Simulation summary

Crystal	Symmetry	Case	Method	Remark	Energy relative to the P63mc phase [meV atom⁻¹]
MoN	F4̄3m	-	PW91	doubtful: it includes the strain energy of another functional's geometry	327.4
MgSe	R3m	-	r2SCAN+D4	-	-1.70
CaGe₂	P6/mmm	-	MACE-MPA-0 (machine-learned potential)	-	104.1
rock-salt ZnS	Fm3̄m	-	DFT-PBEsol	-	269.0
SnS2	I-42d	-	PBE+D3(BJ)	-	117.5
SiC	P3m1	-	DFT (r2SCAN)	doubtful: it includes the strain energy of another functional's geometry	0.99
2H-GeC	-	initialized in the wurtzite phase	GFN1-xTB (tight binding)	-	5.30
CsCl-type AgI	-	-	vdW-DF	-	265.8
zinc-blende SnC	-	-	MACE-MPA-0 (machine-learned potential)	-	-2.02
GaSe	F4̄3m	-	DFT (r2SCAN)	doubtful: it includes the strain energy of another functional's geometry	468.3
greenockite (CdS)	-	initialized in the wurtzite phase	DFT-PBEsol	-	-0.91
WN	F-43m	-	PET-OMAD-S (machine-learned potential)	-	447.1
hexagonal GaTe	P6₃/mmc	-	DFT (LDA)	doubtful: it includes the strain energy of another functional's geometry	0.31
NdAuPb	P6₃/mmc	-	r2SCAN+D3(BJ)	doubtful: it includes the strain energy of another functional's geometry	58.87
2H-GaS	-	initialized in the P63/mmc phase	DFT (LDA)	-	0.04
B4 MgS	-	initialized in the wurtzite phase	DFT (LDA)	-	-8.21
HfC	P6̄m2	-	DFT-PBEsol	doubtful: it includes the strain energy of another functional's geometry	157.9